## substrate-free film of 10 cation planes cut parallel to (110) from a halite-type AlN crystal (Fm-3m), 2×2 cell, with 5 H2O taken up on each face per 46 Å² cell
one-shot HSE06 on r2SCAN+rVV10 orbitals and geometries results
remark: not checked against measurements
energy relative to bulk wurtzite (P63mc) and isolated H2O at 0 K: -31.1 meV per cation
energy of the parent crystal relative to bulk wurtzite (P63mc): 314.4 meV per cation